First-principles data

## BaMgO₆SrTe [F4̄3m, cubic], substitutional N on the O site, 16.7% N-doped
PBEsol0 results
calculated energy gap between occupied and unoccupied states: 1.652 eV
total spin magnetic moment of the cell: 1 μ_B
max. atomic spin moment ms: 0.581 μ_B

## Ge₄Si₃Sn₃ [R3m, rhombohedral], neutral Sn on the Si site (next to 4 Sn), supercell size: 30 atoms
r2SCAN meta-GGA results
calculated energy gap between occupied and unoccupied states: 0.000 eV

## W2Mo2S3Se5 [P3m1], Cr substituting for W (site 2 of 2), 25% Cr
rVV10 results
remark: doubtful
calculated energy gap between occupied and unoccupied states: 0.000 eV

## rock-salt CdS [Fm-3m], neutral S vacancy, 32-atom cell
PBEsol+D3(BJ) results
calculated energy gap between occupied and unoccupied states: 0.000 eV

## Cd₂O₅Zn₃ [I4̄m2, tetragonal], substitutional In on the Zn site (site 2 of 2), 16.7% In-doped
DFT-LDA results
calculated energy gap between occupied and unoccupied states: 0.000 eV

## Eu₃O₁₂Sb₅ [I4̄3m, cubic]
HSE06 hybrid DFT results
calculated energy gap between occupied and unoccupied states: 2.156 eV
max. atomic spin moment ms: 5.891 μ_B

## Bi₂GeTe₄, substitutional Br on the Te site (next to 6 Bi) in a sheet, biaxial strain ε∥ = +3%, Br doping level 6.25%
HSE06 hybrid DFT results
remark: doubtful: the step to a band edge, which was taken from another method's bands, may not hold here
calculated energy gap between occupied and unoccupied states: 0.000 eV

## MgTiGeO5 [Amm2], Cu substituting for Mg (site 2 of 2), 1 in 6
PBE0 results
calculated energy gap between occupied and unoccupied states: 4.405 eV
total spin magnetic moment of the cell: 1 μ_B
max. atomic spin moment ms: 0.745 μ_B

## GeSi₂Sn [Pmm2, orthorhombic], +2% biaxial strain in the (001) plane, {001} in the parent tetragonal cell
revTPSS results
calculated energy gap between occupied and unoccupied states: 0.096 eV

## Ga2TeSe [P-6m2], neutral Se interstitial, 32-atom cell
PBE+D3(BJ) results
calculated energy gap between occupied and unoccupied states: 0.135 eV

## Al₃GaP₂Sb₂ [P4̄m2, tetragonal], neutral P on the Al site (next to 2 P and 2 Sb), supercell size: 32 atoms
GGA-PBE results
calculated energy gap between occupied and unoccupied states: 0.000 eV

## rock-salt PbTe, substitutional Sb on the Pb site, 25% Sb-doped
r2SCAN meta-GGA results
calculated energy gap between occupied and unoccupied states: 0.000 eV

## Te-I, at a (0001) biaxial strain of +1%
PBE+D3(BJ) results
calculated energy gap between occupied and unoccupied states: 0.093 eV

## CdHgSe₂ [P4̄m2, tetragonal], substitutional Bi on the Se site, 25% Bi-doped
GGA-PBE results
calculated energy gap between occupied and unoccupied states: 0.000 eV

## Al2NP [P3m1], Sn substituting for P, under -2% of biaxial strain in the (0001) plane (on the ordered crystal's own axes), 25% Sn
PBE+D3(BJ) results
calculated energy gap between occupied and unoccupied states: 0.000 eV

## cubic SnTe, substitutional Br on the Te site, 1 in every 16 substituted
GGA-PBE results
calculated energy gap between occupied and unoccupied states: 0.000 eV